- ordered Zr₀.₅Ti₀.₅N in P6̄m2: MACE-MPA-0 (machine-learned potential) heat of formation -1.65 eV/atom
- CSiO₄ in Cmmm: PBE heat of formation -0.89 eV/atom
- ZnTlAlO4 in R3m: SevenNet-l3i5+D3(BJ) (machine-learned potential) heat of formation -1.73 eV/atom
- GaAlS₃ in C2/m: r2SCAN heat of formation -1.00 eV/atom
- ZrVSi₂ in Pmc2₁: revTPSS (remark: doubtful: it includes the strain energy of another functional's geometry) heat of formation -0.67 eV/atom
- SnGeSiN4 in Cm: PET-OMAD-S (machine-learned potential) heat of formation -0.26 eV/atom
- OsPBi in Pmn2₁: r²SCAN+D3(BJ)+SOC (remark: doubtful: it includes the strain energy of another functional's geometry) heat of formation -0.04 eV/atom
- KFe₂BiAs in I4mm: MACE-MPA-0 (machine-learned potential) heat of formation -0.07 eV/atom
- ordered WSe₀.₅Te₁.₅ in P6̄m2, P3m1-ordered, unlike-pair fraction 0%: r2SCAN (remark: doubtful: it includes the strain energy of another functional's geometry) heat of formation -0.17 eV/atom
- ordered Ti₀.₆Zr₀.₄N in R3̄m: PET-OMat-S (machine-learned potential) heat of formation -1.75 eV/atom
- Li2TiWO6 in Pmm2: PBE heat of formation -2.39 eV/atom
- LiCuZrS₃ in Cmcm: PET-OMat-S (machine-learned potential) heat of formation -1.19 eV/atom